Crystal & Space group & System & Theory & Remark & Electron effective mass [electron masses] & experimental value \\
\hline
ordered In$_{1.5}$Ga$_{0.5}$O$_{3}$ & R3, no. 146 & - & DFT-PBEsol & - & 0.16 & - \\
Cs2TiCl6 & Fm-3m & at 1.5 GPa & DFT-PBEsol & - & 2.13 & - \\
AlBiO$_{3}$ & I4/mcm, no. 140 & on the lattice of InAlO3 & DFT-r2SCAN & - & 0.24 & - \\
ScAlN2 & P4/mmm & +3% shear strain between [100] and [001] & DFT-PBEsol & - & 0.20 & - \\
MgO$_{2}$Sn & P2$_{1}$/m, no. 11 & -0.5% biaxial strain in the (001) plane & DFT-PBEsol & - & 0.63 & - \\
MoS$_{3}$SeW & - & nanosheet, +1.6% uniaxial strain in its plane, at right angles to a shortest lattice vector & DFT-r2SCAN & - & 0.37 & - \\
LaNbO$_{4}$ & I4$_{1}$/a, no. 88 & +3% shear strain between [110] and [001] & DFT-PBE & doubtful & 3.13 & - \\
Li$_{4}$OS$_{3}$Zr & Cmc2$_{1}$, no. 36 & +1.6% uniaxial strain along [100] & DFT-PBEsol & doubtful & 1.70 & - \\
MgNa$_{2}$O$_{6}$Si$_{2}$ & R$\bar{3}$, no. 148 & - & PBE+D4 & - & 0.43 & - \\
GePb$_{3}$Se$_{4}$ & Cm, no. 8 & at 3 GPa & rev-vdW-DF2 & - & 0.17 & - \\
CaF2 & Fm-3m & -1% biaxial strain in the (111) plane & AM05 & - & 0.55 & - \\
MoS$_{3}$Se$_{3}$W$_{2}$ & - & nanosheet & GFN1-xTB (tight binding) & - & 0.56 & - \\
Bi$_{2}$Cl$_{2}$OS & P$\bar{4}$m2, no. 115 & - & rev-vdW-DF2 & - & 0.28 & - \\
GeSc2Se2Te2 & I-4m2 & -1% biaxial strain in the (001) plane & mBJ & - & 0.52 & - \\
Sr2SnZrO6 & I4/m & - & optB88-vdW & - & 0.50 & - \\
ordered RbCl$_{0.6}$Br$_{0.4}$ & Immm, no. 71 & -0.5% biaxial strain in the (001) plane & optB88-vdW & - & 0.39 & - \\
vacancy-ordered double perovskite Cl$_{6}$Cs$_{2}$Sn & - & +2.4% biaxial strain in the (001) plane & WC & - & 0.64 & - \\
Ga$_{2}$O$_{6}$ScY & P2$_{1}$/c, no. 14 & - & DFT-PBEsol & - & 0.38 & - \\
Nowotny–Juza LiPZn & - & - & WC & doubtful: the result may have an error that comes from the set-up or the analysis & 0.31 & - \\
10H-CSi & P3m1, no. 156 & at 10 GPa & DFT-r2SCAN & - & 0.46 & CSi (phase not stated) at ambient pressure: electron mass 0.6 m_e (mean value) \\
Ba$_{2}$O$_{6}$PbZr & P4/mmm, no. 123 & +1.2% biaxial strain in the (001) plane & AM05 & - & 0.18 & - \\
In$_{2}$N$_{4}$ScY & Cm, no. 8 & - & LAK & - & 0.19 & - \\
MgNiF4 & Cmmm & - & DFT-PBE & - & 2.21 & - \\
ordered ZnS$_{0.4}$Te$_{0.6}$ & R3m, no. 160 & -1.5% uniaxial strain along [1-100] & DFT-PBEsol & doubtful: the gap is so narrow that the bands may be inverted & 0.10 & - \\